Formula & Symmetry & Method & Bulk modulus B0 [GPa] \\
\hline
TiGe2N4 & Imma & DFT (r2SCAN) & 242 \\
NiLiN & Pmc21 & DFT (r2SCAN) & 66 \\
ScY9B14O3 & P3m1 & DFT (r2SCAN) & 166 \\
SrI2 & Pnma & DFT (r2SCAN) & 16 \\